Computed values

crystal	space group	system	functional	remark	formation energy [eV/atom]
Te$_{2}$Se	R3m, no. 160	-	r²SCAN+D3(BJ)	-	0.05
Ba$_{3}$Be$_{3}$As$_{2}$PH$_{3}$	R3, no. 146	-	PBEsol	-	-0.72
Pd$_{3}$Te	I$\bar{4}$, no. 82	-	r²SCAN+SOC	-	-0.23
Ti$_{2}$TaSiGe$_{5}$	C2, no. 5	-	OFR2	doubtful: it includes the strain energy of another functional's geometry	-0.37
Sr$_{2}$PtCu$_{3}$As$_{4}$	P$\bar{4}$m2, no. 115	-	PBEsol	-	-0.59
HfGeTe	P4/nmm, no. 129	-	SOGGA	doubtful: it includes the strain energy of another functional's geometry	-0.79
FeRhNi2	P4/mmm	-	AM05	doubtful: it includes the strain energy of another functional's geometry	-0.05
AgSeO3	P-1	-	r²SCAN+D3(BJ)	-	-0.45
Ca$_{2}$SCl$_{2}$	R$\bar{3}$m, no. 166	two-dimensional (2D) nanosheet, 1 layer thick	MACE-MPA-0+D3(BJ) (machine-learned potential)	-	-2.46
BaScZn$_{2}$	P4/mmm, no. 123	-	r2SCAN	-	-0.23
Li$_{3}$MnO$_{4}$ (lithium manganate(V))	Pmn2$_{1}$, no. 31	-	PBEsol	-	-1.94
CdHg$_{3}$S$_{2}$Te$_{2}$	Amm2, no. 38	-	LDA	doubtful: it includes the strain energy of another functional's geometry	-0.21
Zn$_{4}$Ga$_{5}$Al$_{2}$	C2/m, no. 12	-	r2SCAN	doubtful: it includes the strain energy of another functional's geometry	0.10
HgPb$_{3}$Te$_{4}$	Pm$\bar{3}$m, no. 221	-	PBEsol	-	-0.26
Ba$_{2}$ZnO$_{3}$	C2/c, no. 15	-	vdW-DF	-	-2.56
AuAlS$_{2}$	C2/c, no. 15	-	r²SCAN+SOC	-	-0.83
Y4As2PSb	Cmmm	-	r2SCAN	-	-1.72
Mg$_{3}$CuZn$_{2}$CdSi$_{2}$	Amm2, no. 38	-	SG4	-	-0.07
CaV$_{2}$O$_{5}$	Cmcm, no. 63	-	r2SCAN	-	-2.85
PdNb$_{2}$Se$_{2}$S$_{4}$	C2/m, no. 12	-	PET-MAD-S 1.6 (machine-learned potential)	doubtful: it includes the strain energy of another functional's geometry	-0.93
MgHgZn2Te4	I-4	-	LDA	-	-0.44
BiSeO$_{3}$Cl	P2$_{1}$2$_{1}$2$_{1}$, no. 19	-	PBEsol	-	-1.07
Sn$_{3}$Te$_{2}$S$_{2}$	C2/m, no. 12	-	HSE06	doubtful: it includes the strain energy of another functional's geometry	-0.27
RhPoAt	C2/m, no. 12	-	rev-vdW-DF2	doubtful: it includes the strain energy of another functional's geometry	-0.14